Computed values

Formula & Space group & Case & Functional & Remark & Result \\
\hline
In2Ge2O7 & Fd-3m & - & DFT (r2SCAN) & - & hole effective mass (harmonic mean over directions) 1.878 m₀ \\
ordered ZrGe$_{0.5}$Si$_{0.5}$O$_{4}$ & I-4, tetragonal & - & DFT-PBE & - & hole effective mass (harmonic mean over directions) 1.587 m₀ \\
ordered Cd$_{0.5}$Zn$_{0.5}$S$_{0.5}$Se$_{0.5}$ & Pmm2, orthorhombic & (001) in-plane biaxial strain of +1.6%, no out-of-plane cell relaxation & DFT-PBE & - & hole effective mass (harmonic mean over directions) 0.227 m₀; E$_{strain}$ 3.874 meV per atom; half-trace of the in-plane stress tensor (compression negative) 1.760 GPa \\
NaLiBa2P2 & P-62m & - & PBE+D3(BJ) & - & hole effective mass (harmonic mean over directions) 0.303 m₀ \\
HfZr$_{2}$SiO$_{8}$ & Pmm2, orthorhombic & lattice parameters set to HfZr$_{2}$TiO$_{8}$ values & mBJ & - & hole effective mass (harmonic mean over directions) 2.696 m₀ \\
SnMgO$_{2}$ & Aem2, orthorhombic & - & DFT (LDA) & doubtful & hole effective mass (harmonic mean over directions) 1.477 m₀ \\
rhombohedral perovskite CsGeI$_{3}$ & - & (11-20) in-plane biaxial strain of +1%, no out-of-plane cell relaxation & optB86b-vdW & - & hole effective mass (harmonic mean over directions) 0.163 m₀ \\
Ba$_{2}$SnTiO$_{6}$ & P4/mmm, tetragonal & +3% uniaxial strain parallel to [100] & DFT-PBE & doubtful & hole effective mass (harmonic mean over directions) 1.155 m₀ \\
ScB$_{6}$N$_{7}$ & Fmm2, orthorhombic & lattice parameters set to AlB$_{6}$N$_{7}$ values & PBE+D3(BJ) & - & hole effective mass (harmonic mean over directions) 1.345 m₀ \\
PbSrTi2O6 & P-6m2 & - & DFT-PBEsol & - & hole effective mass (harmonic mean over directions) 2.360 m₀ \\
Bi2STe2 & R3m & - & PBEsol+D3(BJ) & - & hole effective mass (harmonic mean over directions) 0.152 m₀ \\
tetragonal perovskite PbTiO$_{3}$ & - & - & DFT (LDA) & - & hole effective mass (harmonic mean over directions) 0.475 m₀ \\
Mg2CdZn3O6 & P3m1 & +2.4% biaxial strain in the (11-20) plane & PBE+U & - & hole effective mass (harmonic mean over directions) 1.205 m₀ \\
Pb$_{2}$AlTaO$_{6}$ & P4/mmm, tetragonal & - & DFT-PBE & - & hole effective mass (harmonic mean over directions) 0.504 m₀ \\
NaMgAlO3 & C2/c & - & DFT-PBEsol & doubtful & hole effective mass (harmonic mean over directions) 2.029 m₀ \\
Ca2LaTaO6 & I4/m & - & DFT-PBE & doubtful & hole effective mass (harmonic mean over directions) 1.559 m₀ \\
Bi3AsO7 & P-1 & -1% biaxial strain in the (001) plane & DFT-PBE & - & hole effective mass (harmonic mean over directions) 1.999 m₀; E$_{strain}$ 1.556 meV per atom; half-trace of the in-plane stress tensor (compression negative) -1.426 GPa \\
ordered Hf$_{0.25}$Ti$_{0.75}$O$_{2}$ & Cm, monoclinic & -2.4% equibiaxial strain in (001) & DFT-PBEsol & - & hole effective mass (harmonic mean over directions) 3.056 m₀; half-trace of the in-plane stress tensor (compression negative) -8.564 GPa \\
ordered YSc$_{0.5}$In$_{0.5}$N$_{2}$ & R3m, rhombohedral & +2.4% equibiaxial strain in (11-20) & WC & - & hole effective mass (harmonic mean over directions) 0.438 m₀ \\
Ba2PbTiO6 & Pmm2 & -2.4% uniaxial strain along [100] & revTPSS & doubtful & hole effective mass (harmonic mean over directions) 2.086 m₀ \\
Mg$_{2}$Zn$_{4}$Se$_{3}$Te$_{3}$ & P3m1, trigonal & - & RPBE+D3 & - & hole effective mass (harmonic mean over directions) 0.297 m₀ \\
Zn7Se2Te5 & R3m & -1.6% biaxial strain in the (0001) plane & DFT-PBE & - & hole effective mass (harmonic mean over directions) 0.209 m₀; E$_{strain}$ 4.690 meV per atom; half-trace of the in-plane stress tensor (compression negative) -1.651 GPa \\
InScAsCl & R3m & at 2 GPa & rev-vdW-DF2 & - & hole effective mass (harmonic mean over directions) 1.132 m₀ \\
cubic ThO$_{2}$ & - & +2% equibiaxial strain in (001) & DFT (r2SCAN) & - & hole effective mass (harmonic mean over directions) 1.284 m₀; E$_{strain}$ 14.85 meV per atom; half-trace of the in-plane stress tensor (compression negative) 7.952 GPa \\
MgPb$_{2}$S$_{2}$Se & Imm2, orthorhombic & (100) in-plane biaxial strain of +1.5%, no out-of-plane cell relaxation & GLLB-SC & - & hole effective mass (harmonic mean over directions) 0.377 m₀ \\
Al$_{6}$P$_{2}$As$_{3}$Sb & Cm, monoclinic & -0.8% uniaxial strain parallel to [001] & PBE+D3(BJ) & - & hole effective mass (harmonic mean over directions) 0.297 m₀ \\
ordered Ge$_{1.5}$Si$_{1.5}$N$_{4}$ & C2, monoclinic & +1.2% equibiaxial strain in (010) & PBE+D3(BJ) & doubtful & hole effective mass (harmonic mean over directions) 1.422 m₀ \\
Y$_{3}$Sc$_{2}$GaN$_{6}$ & P3m1, trigonal & - & DFT-PBEsol & doubtful: the gap is so narrow that the bands may be inverted & hole effective mass (harmonic mean over directions) 0.540 m₀ \\
ordered InGa$_{0.5}$Al$_{0.5}$O$_{3}$ & P-6m2, hexagonal & - & SCAN & doubtful & hole effective mass (harmonic mean over directions) 1.991 m₀ \\
ordered MgSn$_{0.5}$Si$_{0.5}$N$_{2}$ & I-4, tetragonal & - & PBE+D3 & - & hole effective mass (harmonic mean over directions) 1.068 m₀ \\
CdPb$_{2}$Te$_{3}$ & P-3m1, trigonal & - & DFT-PBE & doubtful: the gap is so narrow that the bands may be inverted & hole effective mass (harmonic mean over directions) 0.444 m₀ \\
SrPbF$_{4}$ & R-3m, rhombohedral & +1% equibiaxial strain in (0001) & DFT-PBE & doubtful & hole effective mass (harmonic mean over directions) 5.744 m₀ \\